Computed values

According to DFT-r2SCAN, HgPt₂La₂ in Immm (constrained to the La₂Pt₂Zn lattice) has a calculated band gap of 0.00 eV.

According to DFT (LDA), PbInCuTe₃Se in P1 has a calculated band gap of 0.00 eV.

At the r2SCAN+D4 level, Ba2Ca2SbTe2Cl in I4/mmm shows a calculated band gap of 1.03 eV.

According to DFT-HSE06, AuCaSrAs in F4̄3m has a calculated band gap of 0.69 eV.

Measurements on unstrained ZnSe (zincblende, F-43m) find a band gap of 2.67 eV. According to DFT-HSE06, zinc-blende ZnSe in F4̄3m (ε_[110] = +0.75%, uniaxial) has a calculated band gap of 2.39 eV.

According to DFT-HSE06, Ca₃P₂O₈ in C2/m has a calculated band gap of 7.48 eV.

According to DFT (LDA), SnSi₄Ge₂C in Pm (+1% biaxial strain parallel to (001)) has a calculated band gap of 0.00 eV.

At the rVV10 level, ordered SnSe₁.₅Te₀.₅ in P3m1 shows a calculated band gap of 0.00 eV.

At the DFT-r2SCAN level, ordered MgSe₀.₂₅Te₀.₇₅ in I4̄2m (+1.6% biaxial strain parallel to (001)) shows a calculated band gap of 2.77 eV.

At the DFT-r2SCAN level, Cu2Al2SeSTe2 in C2 (+3% uniaxial strain along [010]) shows a calculated band gap of 1.15 eV.

At the HSEsol level, Ni₅SiAs in P4/mmm shows a calculated band gap of 0.00 eV.

According to DFT-r2SCAN, In₂GaNaCl₆ in R3̄ has a calculated band gap of 2.63 eV.

At the DFT-HSE06 level, Al₇P₂As₃Sb₂ in R3m shows a calculated band gap of 0.91 eV.

At the DFT-HSE06 level, ordered ZnS₀.₈Te₀.₂ in R3m (P = 1.5 GPa) shows a calculated band gap of 1.19 eV.

At the WC level, Mg₂Sr₂SiGe in P4mm (-2.25% uniaxial deformation along [110], cell otherwise fixed) shows a calculated band gap of 0.00 eV.

At the r2SCAN+SOC level, Pt5Au in P4/mmm (+1.2% biaxial strain in the (001) plane) shows a calculated band gap of 0.00 eV.

At the TPSS level, Al₄Nb₂Y in I4/mmm shows a calculated band gap of 0.00 eV.

According to DFT-HSE06, Zn₄AgInY₆ in I4/mmm has a calculated band gap of 0.00 eV.

At the WC level, Au₂MgCa in P4/mmm (shear strain of +3.6% between the [100] and [001] directions) shows a calculated band gap of 0.00 eV.

According to DFT-r2SCAN, Mn₂BaSbAs in I4mm (remark: not the ground state; doubtful: it relaxed to a cell whose proportions differ from the given one's by over 8%) has a calculated band gap of 0.00 eV.

At the DFT (LDA) level, potassium metaniobate (KNbO₃) in P4mm shows a calculated band gap of 1.54 eV.

At the r2SCAN+rVV10 level, RuTi₂Zr₂ in R3̄m shows a calculated band gap of 0.00 eV.

At the DFT (LDA) level, ordered Ga₀.₅Al₀.₅Sb in Pmn2₁ shows a calculated band gap of 0.48 eV.

According to ωB97X, ordered Si₀.₅Ge₀.₂₅Sn₀.₂₅ in Fmm2 (P = 1 GPa) has a calculated band gap of 4.32 eV.